Simulation summary

Compound & Case & Theory & Remark & Switching barrier [meV per formula unit] \\
\hline
Fe-substituted polar orthorhombic Hf$_{0.5}$Zr$_{0.5}$O$_2$ with Fe on 6.25% of cation sites and 1.56% of the O sites vacant to compensate it & stress-free, one Hf$_{15}$Zr$_{15}$Fe$_2$O$_{63}$ SQS, most favourable unconstrained ferroelectric reversal path identified in a cell of 32 f.u. & LDA & not checked against measurements & 33.0 \\